Calculated properties

| Formula | Space group | Case | Method | Remark | Result |
|---|---|---|---|---|---|
| amorphous InGaZnO4 (cooled at 270 K/ps) | - | O atom (bonded to 1 In, 1 Ga and 2 Zn at 1.86 to 2.26 Å), defect-free, quenched sample 8 | HSE06 on r2SCAN geometries | such values missed their lab check; a learned potential made the glass | ¹⁷O NMR quadrupolar coupling parameter C_Q 1.98 MHz |
| α-quartz silica | #154 | substitutional germanium on the silicon site paired with substitutional carbon on the silicon site, charge -1, spin 1/2, about C1 symmetry, nucleus: O with 1 Si at 1.60 Å and 1 Ge at 1.90 Å, 1.9 Å from the atom with the most spin | PBEsol on HSE06 geometries | this charge is never the stable one; the sign means little, as η is near 1 | CQ(¹⁷O) -3.90 MHz |
| Hf0.5Zr0.5O2 in the tetragonal P42/nmc phase with 3.12% germanium substitution on the cation sublattice | - | zero pressure, one Zr16Hf15GeO64 SQS | r2SCAN+rVV10 | - | mean BEC of Ge 3.85 e; mean BEC of Hf 5.31 e; mean BEC of Zr 5.40 e; mean BEC of O -2.65 e |
| monoclinic gallium(III) oxide | - | substitutional titanium on the gallium site, 4i Wyckoff site, 6 O neighbours, mean distance 2.00 Å | DD-RSH-CAM | a further charge may be stable; this method missed its lab check | highest stable defect charge state 1 e; lowest stable net charge 0.00 e |